DFT results

Formula & Space group & Case & Functional & Remark & ¹⁷⁷Hf principal hyperfine coupling constant (smallest in magnitude) [MHz] & ¹⁷⁷Hf HFC principal value A$_{ii}$ (second largest in magnitude) [MHz] & ¹⁷⁷Hf A-tensor eigenvalue of largest magnitude [MHz] \\
\hline
monoclinic HfO2 & P21/c & Y on Hf's site next to Zr on Hf's site, charge 0, spin 1/2, about C1 symmetry, nucleus: Hf with 7 O at 2.05 to 2.18 Å, 2.16 Å from the atom with the most spin & DFT-HSE06 & the isotropic part lacks core polarization & -16.0 & -17.3 & -18.7 \\
monoclinic ZrO$_2$ & - & germanium dopant on a zirconium site adjacent to a hafnium dopant on a zirconium site, charge -1, spin 1/2, about C1 symmetry, nucleus: Hf with 7 O at 2.04 to 2.27 Å, part of the defect, 3.06 Å from the atom with the most spin & DFT-HSE06 & this charge is never the stable one; the isotropic part lacks core polarization & 1.77 & 2.15 & 3.15 \\